Computed values

formula	theory	remark	result
In$_{0.1875}$Ga$_{0.8125}$P$_{0.8125}$Sb$_{0.1875}$–HgZnS (Hg content 37.5%) heterointerface, coherently strained to (110)-oriented Ge	HSE06 + spin-orbit coupling	this method failed a lab check: barrier for electrons	electron barrier from the first layer into the second -0.812 eV
Al0.25Ga0.75Sb/AlSb on GaSb(001)	HSE06 + spin-orbit coupling	-	electron barrier from the first layer into the second 0.240 eV; hole barrier from the first layer into the second 0.337 eV; calculated first layer's gap 0.880 eV; calculated second layer's gap 1.456 eV
InAlSb (In content 25%)–ZnMgTe (Zn content 50%) heterointerface, coherently strained to (110)-oriented Zn$_{0.5}$Mg$_{0.5}$Te	HSE06 + spin-orbit coupling	this method failed a lab check: barrier for electrons	electron barrier from the first layer into the second 0.068 eV
In$_{0.5625}$Al$_{0.1875}$Ga$_{0.25}$As$_{0.5}$P$_{0.5}$–InP heterointerface, coherently strained to (110)-oriented InP	HSE06 + spin-orbit coupling	-	electron barrier from the first layer into the second -0.014 eV; hole barrier from the first layer into the second 0.200 eV; calculated first layer's gap 1.199 eV; calculated second layer's gap 1.384 eV
AlGaP (Al content 12.5%)–InGaP (In content 6.25%) heterointerface, coherently strained to (001)-oriented GaP	HSE06 + spin-orbit coupling	-	electron barrier from the first layer into the second 0.041 eV; hole barrier from the first layer into the second -0.111 eV; calculated first layer's gap 2.230 eV; calculated second layer's gap 2.161 eV
LaIn$_{0.75}$Lu$_{0.25}$O$_3$–LaSc$_{0.25}$In$_{0.75}$O$_3$ heterointerface, coherently strained to (001)-oriented LaSc$_{0.25}$In$_{0.75}$O$_3$	a dielectric-dependent hybrid + spin-orbit coupling	this method failed a lab check: barrier for electrons	electron barrier from the first layer into the second 0.097 eV
Si0.0625Ge0.9375/Si0.1875Ge0.8125 on Ge(001)	HSE06 + spin-orbit coupling	-	electron barrier from the first layer into the second -0.012 eV; hole barrier from the first layer into the second 0.075 eV; calculated first layer's gap 0.760 eV; calculated second layer's gap 0.824 eV
Si0.8125Ge0.0625Sn0.125/Ge0.96875Sn0.03125 on Si0.25Ge0.75(001)	HSE06 + spin-orbit coupling	-	electron barrier from the first layer into the second 0.335 eV; hole barrier from the first layer into the second -0.523 eV; calculated first layer's gap 0.779 eV; calculated second layer's gap 0.591 eV